Simulation summary

r2SCAN+rVV10 gives H2 adsorbed on a full inhibitor layer of 2,2,6,6-tetramethyl-3,5-heptanedione (enol) (bound by Hthd + OH* → C11H19O2* + H2O; 1.4 per nm²) on a-SiO$_2$ (4.1 OH/nm²) (1.45 nm² periodic slab model) (remark: one patch of a glass that a learned potential made; the reference surface relaxed to a lower form; the slab has a lower form) a change in the cell's dipole moment on adsorption (positive if its positive end points outward) of -0.03 e Å, a zero-point correction to the adsorption energy of 0.07 eV and a harmonic entropy of adsorption (250 °C, 1 bar) of -87 J/(mol K).